Compound & Space group & Case & Method & Remark & Result \\
\hline
LaMo2N6Y & Pm & - & DFT (PBEsol) & - & volume 15.8 Å³/atom \\
FSbSrZn & P4/nmm & - & DFT (PBEsol) & - & calculated gap between filled and empty levels 0.000 eV \\
PdRh4 & Immm & (001) surface plane, 20.2 Å film & r2SCAN meta-GGA & - & density of states within about 0.2 eV of the Fermi level 1.663 states/eV per atom \\
ordered GeTe0.75Se0.25 & Pm-3m & - & rev-vdW-DF2 & doubtful: the cell and its end members may not have kept one structure & energy of mixing from GeTe and GeSe in the Fm-3m structure 23.12 meV/atom \\
InO4W & Cmmm & - & DFT (PBEsol) & - & volume 12.0 Å³/atom \\
Pb3S3Se2Sn2 & I4mm & (110) surface plane, 5.9 Å film & DFT (PBEsol) & - & ionization energy 4.22 eV \\
B2 RuV & - & substitutional potassium on the vanadium site (K_V), 1 in 16 & HSE06 hybrid DFT & - & substitution energy 4.88 eV \\
ordered PbSe0.4Te0.6 & C2/m & - & HSE06 hybrid DFT & - & calculated widest gap near the Fermi level 0.970 eV; calculated gap between filled and empty levels 0.970 eV \\